DFT results

[MACE-MPA-0+D3(BJ) (machine-learned potential)] LaSnAlTiO6 (F-43m), -1% uniaxial strain along [111]: energy relative to the unstrained structure = 0.297 meV/atom, uniaxial stress (tension positive) = -2.952 GPa
[PET-OMat-S (machine-learned potential)] FePtNi6 (No. 123), -4.5% biaxial strain in the (001) plane: energy relative to the unstrained structure = 44.08 meV/atom, mean in-plane stress σ∥ (positive = tensile) = -15.04 GPa
[PET-OMat-S (machine-learned potential)] ordered TiSi0.5Ge0.5 (No. 10), -2.4% uniaxial strain along [100]: energy relative to the unstrained structure = 3.627 meV/atom, uniaxial stress (tension positive) = -3.331 GPa
[MACE-MPA-0 (machine-learned potential)] CSi7 (No. 6), -1.5% uniaxial strain along [100]: energy relative to the unstrained structure = 2.025 meV/atom, uniaxial stress (tension positive) = -2.443 GPa
[EAM (force field)] B2 CuZr, -0.8% uniaxial strain along [110]: energy relative to the unstrained structure = 0.568 meV/atom, uniaxial stress (tension positive) = -1.356 GPa
[PBE] Cu2ZnO4 (No. 141), -1% biaxial strain in the (110) plane: energy relative to the unstrained structure = 0.834 meV/atom, mean in-plane stress σ∥ (positive = tensile) = -0.709 GPa
[PBE] B5AlN6 (No. 146), +2% uniaxial strain along [0001]: energy relative to the unstrained structure = 5.276 meV/atom, uniaxial stress (tension positive) = 12.49 GPa
[Stillinger-Weber (force field)] 10H-zinc sulfide (No. 186), +1.2% uniaxial strain along [0001]: energy relative to the unstrained structure = 0.570 meV/atom, uniaxial stress (tension positive) = 0.756 GPa
[PBEsol] YScIn2N4 (No. 47), +3% uniaxial strain along [001], other dimensions held: energy relative to the unstrained structure = 11.28 meV/atom, uniaxial stress (tension positive) = 9.526 GPa
[revPBE] ordered GeS0.5Se1.5 (No. 5), +2% biaxial strain in the (100) plane, other dimensions held: energy relative to the unstrained structure = 0.916 meV/atom, mean in-plane stress σ∥ (positive = tensile) = 0.474 GPa
[PBEsol] HfPtS4 (No. 10), +1.6% biaxial strain in the (001) plane (remark: doubtful: it includes the strain energy of another functional's geometry): energy relative to the unstrained structure = 1.998 meV/atom
[rigid-ion Morse (force field)] MgZn7O8 (Pm), +1.6% uniaxial strain along [010]: energy relative to the unstrained structure = 0.902 meV/atom, uniaxial stress (tension positive) = 1.537 GPa
[Tersoff (force field)] GaN (gallium nitride), -0.5% uniaxial strain along [0001]: energy relative to the unstrained structure = 0.288 meV/atom, uniaxial stress (tension positive) = -1.611 GPa
[CHGNet 0.3.0+D3(BJ) (machine-learned potential)] ice VIII (water), +0.5% biaxial strain in the (001) plane: energy relative to the unstrained structure = 0.075 meV/atom, mean in-plane stress σ∥ (positive = tensile) = 0.321 GPa
[PBEsol] In2O3 (C2/m), -1% biaxial strain in the (100) plane: energy relative to the unstrained structure = 2.253 meV/atom, mean in-plane stress σ∥ (positive = tensile) = -2.547 GPa
[PET-OMat-S+D3(BJ) (machine-learned potential)] willemite-II silicon nitride, +1.5% uniaxial strain along [111]: energy relative to the unstrained structure = 3.400 meV/atom, uniaxial stress (tension positive) = 7.478 GPa